First-principles data

When cyclo[CH2CH2CH2CHCH] adsorbed on Al-terminated γ-TiAl(110) is calculated with detailed balance with unit sticking on optB88-vdW//rev-vdW-DF2 (remark: the same calculation in rev-vdW-DF2 missed its lab check on binding energies), the log10 k_des(200 °C) in s⁻¹ is 10.4, the log10 k_des(300 °C) in s⁻¹ is 11.3 and the log10 k_des(400 °C) in s⁻¹ is 11.9. We ran detailed balance with unit sticking on optB88-vdW//rev-vdW-DF2 on CH₃C(CH₃)NH adsorbed on TiN(100) exposing both N and Ti atoms (remark: the same calculation in rev-vdW-DF2 missed its lab check on binding energies) and found that its log10 k_des(200 °C) in s⁻¹ is 5.6, its log10 k_des(300 °C) in s⁻¹ is 7.5 and its log10 k_des(400 °C) in s⁻¹ is 8.8. We ran detailed balance with unit sticking on RPBE//rev-vdW-DF2 on BH₃ on Mo(111) (remark: the same calculation in rev-vdW-DF2 missed its lab check on binding energies) and found that its log10 k_des(200 °C) in s⁻¹ is -7.7, its log10 k_des(300 °C) in s⁻¹ is -3.4 and its log10 k_des(400 °C) in s⁻¹ is -0.5. When SiI3CH3 adsorbed on Si-terminated C49-TiSi2(021) (axes a < c < b) is calculated with detailed balance with unit sticking on optB88-vdW//rev-vdW-DF2 (remark: the same calculation in rev-vdW-DF2 missed its lab check on binding energies), the log10 k_des(200 °C) in s⁻¹ is 10.9, the log10 k_des(300 °C) in s⁻¹ is 11.9 and the log10 k_des(400 °C) in s⁻¹ is 12.6. When WOF₃ adsorbed on Si-terminated t-WSi₂(112) is calculated with detailed balance with unit sticking on rev-vdW-DF2 (remark: this method missed its lab check on binding energies; some starts fell apart, so it may be short-lived), the log10 k_des(200 °C) in s⁻¹ is -15.9, the log10 k_des(300 °C) in s⁻¹ is -9.8 and the log10 k_des(400 °C) in s⁻¹ is -5.6. When BH2Cl adsorbed on W(110) is calculated with detailed balance with unit sticking on RPBE//rev-vdW-DF2 (remark: the same calculation in rev-vdW-DF2 missed its lab check on binding energies), the log10 k_des(200 °C) in s⁻¹ is -4.8, the log10 k_des(300 °C) in s⁻¹ is -1.0 and the log10 k_des(400 °C) in s⁻¹ is 1.7. We ran detailed balance with unit sticking on optB88-vdW//rev-vdW-DF2 on CH₄ on Cu(111) (remark: the same calculation in rev-vdW-DF2 missed its lab check on binding energies) and found that its log10 k_des(200 °C) in s⁻¹ is 11.1, its log10 k_des(300 °C) in s⁻¹ is 11.2 and its log10 k_des(400 °C) in s⁻¹ is 11.2. We ran detailed balance with unit sticking on optB88-vdW//rev-vdW-DF2 on SiF(CH₃)₃ on Ir(111) (remark: the same calculation in rev-vdW-DF2 missed its lab check on binding energies) and found that its log10 k_des(200 °C) in s⁻¹ is 9.9, its log10 k_des(300 °C) in s⁻¹ is 10.7 and its log10 k_des(400 °C) in s⁻¹ is 11.3. We ran detailed balance with unit sticking on optB88-vdW//rev-vdW-DF2 on SiBr₂I₂ adsorbed on Si-terminated t-MoSi₂(112) (remark: the same calculation in rev-vdW-DF2 missed its lab check on binding energies; an adsorbate has partly split) and found that its log10 k_des(200 °C) in s⁻¹ is -3.5, its log10 k_des(300 °C) in s⁻¹ is -0.1 and its log10 k_des(400 °C) in s⁻¹ is 2.3. When BH3 adsorbed on Ru(10-11) is calculated with detailed balance with unit sticking on r2SCAN+rVV10//rev-vdW-DF2 (remark: the same calculation in rev-vdW-DF2 missed its lab check on binding energies), the log10 k_des(200 °C) in s⁻¹ is -18.4, the log10 k_des(300 °C) in s⁻¹ is -12.3 and the log10 k_des(400 °C) in s⁻¹ is -8.0. We ran detailed balance with unit sticking on optB88-vdW//rev-vdW-DF2 on Hdmap adsorbed on Ni-terminated δ-Ni2Si(100) (axes b < a < c) (Hdmap: 1-dimethylamino-2-propanol) (remark: the same calculation in rev-vdW-DF2 missed its lab check on binding energies) and found that its log10 k_des(200 °C) in s⁻¹ is -0.1, its log10 k_des(300 °C) in s⁻¹ is 3.1 and its log10 k_des(400 °C) in s⁻¹ is 5.4. When AlCl₂F adsorbed on NiAl(110) exposing both Al and Ni atoms is calculated with detailed balance with unit sticking on RPBE//rev-vdW-DF2 (remark: the same calculation in rev-vdW-DF2 missed its lab check on binding energies), the log10 k_des(200 °C) in s⁻¹ is 7.7, the log10 k_des(300 °C) in s⁻¹ is 9.3 and the log10 k_des(400 °C) in s⁻¹ is 10.3.